Task: estimate the optB88-vdW//rev-vdW-DF2 result for NiCp2 adsorbed on Ni/Si-terminated NiSi(111) precovered with 5.2 CH3 per nm² (slab area 1.54 × 10⁻¹⁴ cm² per cell) (remark: the same calculation in rev-vdW-DF2 missed its lab check on clean surfaces).
Answer: ΔE_ads (negative for stable adsorption) -0.56 eV and ΔΔE_ads vs. clean surface (positive = weaker binding) 1.34 eV

Q: What does optB88-vdW//rev-vdW-DF2 give for CH3C(O)CHCCH2 adsorbed on Si-terminated PtSi(011) (axes b < a < c) precovered with 15.8 Si per nm² (1.58 nm² cell) (remark: the same calculation in rev-vdW-DF2 missed its lab check on clean surfaces; the surface itself rearranges; the search may have missed a lower arrangement of the layer)?
A: The ΔE_ads (negative for stable adsorption) is -3.22 eV and the ΔΔE_ads vs. clean surface (positive = weaker binding) is 0.12 eV.

Task: estimate the rev-vdW-DF2 result for Co(CH₂CHCH₂)(CO)₃ adsorbed on Si-terminated CoSi₂(111) precovered with 6.1 Co per nm² (slab area 1.49 × 10⁻¹⁴ cm² per cell) (remark: this method missed its lab check on clean surfaces; a bond is so stretched that an adsorbate may be little more than its pieces).
Answer: ΔE_ads (negative for stable adsorption) -2.78 eV

Q: What does RPBE//rev-vdW-DF2 give for Al(CH₃CH(CH₂)CH₃)F₂/Al-terminated D0₂₃-ZrAl₃(110) (remark: the same calculation in rev-vdW-DF2 missed its lab check)?
A: The ΔE_ads (negative for stable adsorption) is -1.26 eV and the formation energy (reference phases: Al(s), CH₄(g), HF(g), H₂(g)) is -0.66 eV.